Computed values

rev-vdW-DF2 gives AlH(Me-amd) adsorbed on Al-terminated Ni2Al3(10-11) (Me-amd: N,N'-dimethylacetamidinate) a work function change on adsorption (one adsorbate per 1.21 nm²) of -0.19 eV and a highest harmonic wavenumber of the adsorbate of 3002 cm-1.